Computed values

bare Ge(111), with adatoms and rest atoms (2×2), etch step CF3I(g) → CF3 (on 1 Ge) + I (on 1 Ge) (CF3I breaking its C-I bond), simulation box with 1.66 nm² in-plane area
functional: r²SCAN+rVV10
remark: so low a frequency is only rough
lower bound on the magnitude of the TS imaginary frequency: 153 cm⁻¹

bare MgO(100), etch step SF4(g) → F (on 1 Mg) + SF3 (on 2 Mg and 1 O), with the surface's Mg-O parted (SF4 breaking its S-F bond), 1.41 nm² cell
functional: r²SCAN+rVV10
remark: the saddle covers only a later part of the step; so low a frequency is only rough
lower bound on the magnitude of the TS imaginary frequency: 131 cm⁻¹

otherwise clean GaP(110), reaction Cl* + H* → HCl(g) (recombinative desorption) at two top atoms that face each other across a trough (Ga-Cl and P-H), 1.25 nm² cell
functional: r²SCAN+rVV10
remark: the saddle may be that of another motion; so low a frequency is only rough
lower bound on the magnitude of the TS imaginary frequency: 174 cm⁻¹

silicon (100) surface in the 2×1 reconstruction with one fluorine atom at each end of every dimer, etch step Cl2(g) → Cl (on a further Si and a further Si) + Cl (on the site's own Si), with the surface's Si-Si parted (the first reaction of Cl2 near the Si-Si back bond of (*Si)2SiF2; once the site has reacted with 1 F2), simulation box with 1.18 nm² in-plane area
functional: r²SCAN+rVV10
remark: so low a frequency is only rough
lower bound on the magnitude of the TS imaginary frequency: 94 cm⁻¹

α-cristobalite SiO2(101) with 4.9 single silanols per nm², reaction Sn-O-H* + SiH(NMe2)3 → Sn-O-SiH(NMe2)2* + HNMe2 (next cycle's ligand exchange; following O-H* + SnCl4 → O-SnCl3* + HCl and then O-SnCl3* + H2O → O-SnCl2(OH)* + HCl and then O-SnCl2(OH)* + H2O → O-SnCl(OH)2* + HCl and then O-SnCl(OH)2* + H2O → O-Sn(OH)3* + HCl; the grafted Sn is bonded to one O and one OH of the surface), 1.63 nm² cell
functional: r²SCAN+rVV10
remark: the starting surface has a lower form; so low a frequency is only rough
lower bound on the magnitude of the TS imaginary frequency: 105 cm⁻¹

β-Si3N4(0001) functionalized with 6.0 NH2 and 6.0 NH per square nanometer, reaction N-SiH(NMe2)2* + NH3 + NH3 → N-SiH(NH2)(NMe2)* + HNMe2 + NH3 (co-reactant's ligand exchange; following N-H* + SiH(NMe2)3 → N-SiH(NMe2)2* + HNMe2; the grafted Si is bonded to one NH of the surface), simulation box cross-sectional area: 1.50 nm2
functional: r²SCAN+rVV10
remark: so low a frequency is only rough
lower bound on the magnitude of the TS imaginary frequency: 139 cm⁻¹

Si0.5Ge0.5(100) with each Si–Ge dimer capped by OH at Si and H at Ge, alternating sides along the row, etch step (*Ge)2(*GeH)Si(OH) + H2O(g) → (*Ge)(*GeH)Si(OH)2 + *GeH (H2O breaking the Si-Ge back bond), fourfold-coordinated Si, initially 1.66 Å from O and 2.38/2.39/2.46 Å from its Ge neighbors, 2.39 Å bond dissociates, 1.22 nm² simulation cell
functional: r²SCAN+rVV10
remark: one random arrangement of the alloy; so low a frequency is only rough
lower bound on the magnitude of the TS imaginary frequency: 137 cm⁻¹